Compound, Space group, System, Theory, Result
NbO2, #61, +1% biaxial strain in the (001) plane, DFT-PBE, D(E) averaged from about 0.4 eV below to about 0.4 eV above E_F 0.577 states/eV per atom; E(ε) − E(0) 2.922 meV per atom; half-trace of the in-plane stress tensor (compression negative) 4.386 GPa
ZnC2S4, #14, -0.5% uniaxial strain along [001], rev-vdW-DF2, D(E) averaged from about 0.4 eV below to about 0.4 eV above E_F 0.273 states/eV per atom; E(ε) − E(0) 0.082 meV per atom; stress along the uniaxial loading direction (positive for tension) -0.138 GPa
HgBi2, #14, on the lattice of RhBi2, DFT-PBEsol, D(E) averaged from about 0.4 eV below to about 0.4 eV above E_F 0.469 states/eV per atom
PtNi3Si4, #6, -0.8% biaxial strain in the (001) plane, PW91, D(E) averaged from about 0.4 eV below to about 0.4 eV above E_F 0.280 states/eV per atom
MnP-type PdSi, #62, -, AM05, D(E) averaged from about 0.4 eV below to about 0.4 eV above E_F 0.279 states/eV per atom
TiTa3Co8, P3m1, -0.75% uniaxial strain along [0001], DFT (LDA), D(E) averaged from about 0.4 eV below to about 0.4 eV above E_F 1.376 states/eV per atom; E(ε) − E(0) 0.881 meV per atom; stress along the uniaxial loading direction (positive for tension) -2.884 GPa
cubic PdS2, -, -, optB88-vdW, D(E) averaged from about 0.4 eV below to about 0.4 eV above E_F 0.580 states/eV per atom
MnFe5Ni6, #123, -, DFT-PBEsol, D(E) averaged from about 0.4 eV below to about 0.4 eV above E_F 0.968 states/eV per atom; spin polarisation of the electronic states near the Fermi level -4.30 %; largest on-site spin moment 2.495 Bohr magnetons